Computed values

Task: estimate the HSE06 result for Al1 Ta1 Zr4 (Amm2) (remark: doubtful: the cell and its end members may not have kept one structure).
Answer: enthalpy of mixing ΔH_mix from the Cmmm end members Ta5Al and Zr5Al 54.57 meV per atom